Calculated properties

* Cd4MgZnSe2Te4 in P3m1: PBEsol a-axis lattice constant 4.421 Å, length of lattice vector c 21.63 Å, crystallographic density Dx 5.479 g/cc, nearest-neighbor distance averaged over all atoms 2.670 Å